DFT results

Q: What does LAK on r2SCAN geometries give for an O atom (bonded to 3 In; 3.13 Å from the defect) at an O vacancy holding one H (charge +1; as H on metal; the missing O was bonded to 3 In and 1 Ga; nearest metals Ga at 1.7 Å, In at 2.3 Å, In at 2.6 Å, In at 2.7 Å and In at 3.3 Å) in amorphous In-Ga-Zn oxide (In:Ga:Zn = 3:1:1) (remark: such values missed their lab check; a learned potential made the glass)?
A: The nuclear quadrupole coupling constant C_Q of ¹⁷O is 4.24 MHz.

Task: estimate the ωB97M-V//ωB97X-D3(BJ) result for the gas-phase dissociation SiH2(vinyl)⁻ → SiH2 + C2H3⁻ (remark: not checked against measurements).
Answer: energy of dissociation at 0 K 3.76 eV

Task: estimate the PBE0-D3(BJ)/SMD//B3LYP-D4 result for the aqueous cleavage of the B-O bond of [B(OH)2F-OSiH3]⁻ (a cluster model of borosilicate glass) by water (3 further explicit waters, in pure water, dissociative path) (remark: this method missed its lab check; the change with temperature is unreliable).
Answer: log10 of the reaction rate per bond in 1/s from the Eyring equation for pure water at 80 °C 2.9 and log10 of the reaction rate per bond in 1/s from the Eyring equation for pure water at 160 °C 3.3

Q: What does DFT-r2SCAN give for an H atom (neighbours Zn at 1.75 Å (which has 4 O), In at 1.85 Å (4 O); nearest O at 2.37 and 2.67 Å) at interstitial H (charge -1; as H on metal; nearest metals Zn at 1.8 Å, In at 1.8 Å, In at 2.6 Å, In at 3.2 Å and Ga at 3.3 Å) in amorphous form of InGaZnO4 (remark: such values missed their lab check, which had only other elements; a learned potential made the glass; usually not the lowest form at this charge; includes a lasting rearrangement of the glass)?
A: The ²H quadrupolar coupling constant (C_Q) is 0.048 MHz and the quadrupole asymmetry parameter η is 0.66.

Task: estimate the DFT-r2SCAN result for a Si_3≡Si• centre near the interface of SiO2 on Si0.75Ge0.25(001) strained to Si (0.8 Å into the Si0.75Ge0.25 from interface 2, total charge 0, reaction: Si• + NH3 → Si-NH2 + H) (remark: one path at one site in one model; the bonds that change differ from those named; the released atom ends up bonded, not free; the products have a lower arrangement; only H's modes are counted; not checked against measurements).
Answer: zero-point vibrational energy (ZPVE) correction to the forward barrier height, with H -0.243 eV, forward-barrier shift from zero-point motion with deuterium -0.172 eV, zero-point energy correction to the reverse barrier for hydrogen -0.084 eV, ΔZPE‡_rev (D) -0.059 eV, reaction ZPE change, products minus reactants, with ¹H -0.159 eV and zero-point energy contribution to ΔE of reaction, with deuterium -0.112 eV

Task: estimate the HISS result for H(i)–H(i) in monoclinic HfO2 (space group P2_1/c) (spin magnetic moments of 0 and 1 μB in charge states 0 and -1, respectively) (remark: one charge is never the lowest (negative U); one vibration describes it poorly; such values missed their lab check).
Answer: Huang-Rhys parameter for charge state 0, from the relaxed geometry of charge state -1 20, effective phonon frequency ħΩ for charge state 0 in the 0/-1 configuration coordinate diagram 85 meV and effective phonon frequency ħΩ for charge state -1 in the 0/-1 configuration coordinate diagram 68 meV

Q: What does HSE06+rVV10 on r2SCAN+rVV10 geometries give for a single Ru adatom on free-standing pristine graphene under 4% biaxial tensile strain (remark: not checked against measurements; assumes that the spin changes freely)?
A: The permeation barrier across the sheet, referenced to the landing site is 6.68 eV.

Task: estimate the PBEsol ΔSCF on r2SCAN+rVV10 geometries result for a Si atom (bonded to F and 3 C) of intact adsorbed SiMe3F on amorphous Al2O3 with 7.2 OH groups/nm² (surface coverage 0.90 nm⁻²) (remark: its lab check passed, but had no case like this; one small patch, and a learned potential made the glass; the surface is metastable, as it has a lower form).
Answer: Si 2p3/2 XPS binding energy referred to the vacuum level of the surface before adsorption and calibrated to a single measured peak 107.20 eV

Task: estimate the r2SCAN+rVV10 result for Ti on an outer site of S in free-standing monolayer TiS3 (remark: not checked against measurements).
Answer: formation energy when neutral (from hcp Ti and α-S) -0.70 eV, neutral-state formation energy at the Ti-rich chemical potential limit -2.19 eV and neutral-state formation energy at the S-rich chemical potential limit 3.77 eV

Q: What does rev-vdW-DF2 give for MoOF4 adsorbed on Mo(110) with an O precoverage of 8.0 nm⁻² (surface cell area 1.12 nm²) (remark: the layer rearranges into a higher form than its reference, and a lower one may exist)?
A: The d_min(Mo_ads-Mo_surf) is 2.58 Å, the shortest adsorbate-to-substrate F–Mo bond distance is 2.11 Å, the shortest adsorbate-to-substrate O–Mo bond distance is 2.08 Å, the longest Mo–F bond in the adsorbed species is 2.06 Å and the intra-adsorbate Mo–O bond length is 2.21 Å.

Q: What does DFT-r2SCAN give for an O atom (bonded to 2 In and 1 Ga; 3.96 Å from the defect) at interstitial H (charge -1; as H on metal; nearest metals Zn at 1.7 Å, In at 2.0 Å, Ga at 2.7 Å, In at 3.2 Å and In at 3.3 Å) in amorphous indium gallium zinc oxide with an atomic ratio of In:Ga:Zn = 2:1:1 (remark: such values missed their lab check; a learned potential made the glass; usually not the lowest form at this charge)?
A: The nuclear quadrupole coupling constant C_Q of ¹⁷O is 5.07 MHz and the quadrupole asymmetry parameter η is 0.41.

Q: What does RPBE on rescaled rev-vdW-DF2 geometries give for outward hopping of N atoms at the Al-terminated (001) facet of θ-CuAl2 (absorbed N (up to 2.15 Å deep) to adsorbed, each in its lowest-energy site, 1.4 atoms/nm²) (remark: not checked against measurements)?
A: The overall barrier height excluding zero-point energy is 0.72 eV.

Task: estimate the PBE0-D3(BJ) result for gaseous P(OH)3.
Answer: shortest P-O bond in the coordination sphere of the central atom 1.611 Å, upper end of the range of central P to ligand O distances 1.645 Å, central P atomic charge from intrinsic atomic orbitals 1.26 e and q_Bader(P), central atom 2.30 e

Q: What does r2SCAN+rVV10//rev-vdW-DF2 give for the reaction Ni(dmap)2* + O* → Ni(CH3N(CH2)CH2CH(CH3)O)(dmap)* + OH* on Ni(111) (dmap: 1-dimethylamino-2-propoxide) (remark: the same calculation in rev-vdW-DF2 missed its lab check)?
A: The energy barrier measured from the isolated adsorbed reactants is 1.24 eV.

Q: What does DFT-HSE06 give for the N_Te–V_Te complex with the vacancy across the layer in free-standing monolayer 2H-MoTe2 (remark: not checked against measurements)?
A: The binding energy of the complex (neutral pair from neutral constituents, isolated defects minus complex) is 1.48 eV.

Q: What does HSE06 ΔSCF on r2SCAN geometries give for an O atom (neighbours Zn at 1.94 Å (which has 5 O), In at 2.04 Å (6 O), In at 2.18 Å (4 O); 3.98 Å from the defect) at an O vacancy (charge 0; the missing O was bonded to 2 In, 1 Ga and 1 Zn; nearest metals Ga at 1.6 Å, In at 1.8 Å, Zn at 2.3 Å, In at 2.7 Å and In at 3.5 Å) in amorphous In-Ga-Zn oxide (In:Ga:Zn = 5:1:6) (remark: not checked against measurements; a learned potential made the glass)?
A: The XPS chemical shift ΔE_b of the O 1s level relative to its mean in the defect-free film is -0.35 eV.